At the HSE level, Ba4PtSe3 [Pm-3m] shows a calculated direct gap E$_{g}$^dir of 2.58 eV. At the r²SCAN level, the (001) surface of Sr29La2O32 [I4/mmm] shows an E$_{surf}$ of 0.61 J/m2. According to r2SCAN+rVV10, the (001) PtRuTe$_{4}$ surface [P2$_{1}$/c, monoclinic] has an E$_{surf}$ of 0.62 J/m2. According to r2SCAN+U, LiSr$_{7}$Cu$_{16}$O$_{24}$ [Pmm2, orthorhombic] has a V/N of 13.1 A^3/atom. According to r2SCAN+D4, Lu$_{2}$Te$_{3}$ [C2/m, monoclinic] has a V/N of 33.1 A^3/atom. At the r2SCAN+U level, Ca$_{3}$MnFe$_{12}$Ti$_{16}$O$_{48}$ [Fmm2, orthorhombic] shows a V/N of 10.5 A^3/atom. According to r²SCAN, Cs$_{2}$MgZrO$_{4}$ [I$\bar{4}$, tetragonal] has a magnetic moment of 0.00 μB/atom. As measured, CuAlSe2 (chalcopyrite, I-42d) has a bulk modulus of 84 GPa. At the r2SCAN+rVV10 level, CuAu-ordered CuAlSe$_{2}$ shows a K$_{0}$ of 76 GPa. According to HSE, Mg$_{4}$Si$_{7}$O$_{18}$ [Cccm, orthorhombic] has a calculated electronic band gap of 5.63 eV. When ZnO (P63mc) is measured, the shear modulus is 44.2 GPa and the Young's modulus is 124 GPa (298 K). At the r²SCAN level, B3 ZnO shows a G-modulus of 41 GPa and a Young's modulus E of 113 GPa. According to r²SCAN, a He interstitial defect in Pt$_{5}$Hg$_{2}$AlSi$_{7}$ [R3m, rhombohedral] has a He binding energy (one added atom) of -1.14 eV, an excess volume of the cell with one added He atom over the pristine cell of 2.7 Å³ and a difference in total cell magnetic moment (with minus without one interstitial He atom) of 0.00 μ_B. According to r²SCAN, Ti$_{3}$WAl$_{2}$Si$_{6}$ [Cm, monoclinic] has a D$_{calc}$ of 5.32 g cm⁻³, a ΔE vs. competing phases of 60 meV/atom, a cohesive energy E$_{c}$ of 5.20 eV atom⁻¹ and an electronic density of states at the Fermi level N(E$_{F}$) of 0.25 per eV per atom. According to r²SCAN, Ni$_{3}$Ga$_{3}$Al [Ia$\bar{3}$d, cubic] has a magnetic moment of 0.00 μB/atom. According to r²SCAN, the (130) Hf$_{4}$GaC$_{2}$ surface [Cmcm, orthorhombic] has an E$_{surf}$ of 1.94 J/m2. At the the study of doping limits (r2SCAN, against HSE06's band edges) level, Mg$_{4}$V$_{2}$O$_{9}$ [P$\bar{3}$c1, trigonal] shows an E$_{CBM}$ − E$_{pin}$ for n-type doping of 0.04 eV and a p-type pinning level E$_{pin}$ − E$_{VBM}$ of 1.72 eV. At the HSE level, Na2NiGa6Al20O41 [C2/m] shows a calculated electronic band gap of 4.38 eV. According to r²SCAN, Zr$_{30}$BeIn$_{4}$CBi$_{18}$ [P31m, trigonal] has a D$_{calc}$ of 9.49 g cm⁻³, a cohesive energy E$_{c}$ of 4.79 eV atom⁻¹ and an electronic density of states at the Fermi level N(E$_{F}$) of 0.39 per eV per atom. At the r2SCAN+rVV10 level, CsTaO$_{3}$ [P2$_{1}$/c, monoclinic] shows a K$_{0}$ of 48 GPa. At the r²SCAN level, Ca$_{2}$Mg$_{2}$ThGe$_{3}$O$_{12}$ [I$\bar{4}$2d, tetragonal] shows a D$_{calc}$ of 5.29 g cm⁻³, a ΔE vs. competing phases of -1 meV/atom and a cohesive energy E$_{c}$ of 5.76 eV atom⁻¹. At the HSE level, Tl$_{3}$BiO$_{3}$ [P$\bar{1}$, triclinic] shows a calculated electronic band gap of 1.78 eV. At the r²SCAN level, K$_{5}$Au$_{3}$Hf$_{4}$O$_{12}$ [C2/m, monoclinic] shows a D$_{calc}$ of 7.63 g cm⁻³, a ΔE vs. competing phases of 75 meV/atom and a cohesive energy E$_{c}$ of 5.51 eV atom⁻¹. At the r2SCAN, from the Fermi surface level, ScZrN$_{2}$ [R$\bar{3}$m, rhombohedral] shows a directionally averaged Drude plasma energy of 6.46 eV. According to r²SCAN, Pd$_{2}$Te$_{3}$ [R$\bar{3}$, rhombohedral] has a heat of formation of -0.33 eV atom⁻¹. According to HSE06 with spin-orbit coupling, KPb$_{2}$BiSe$_{2}$S$_{2}$ [R$\bar{3}$m, rhombohedral] has a calculated electronic band gap of 0.83 eV.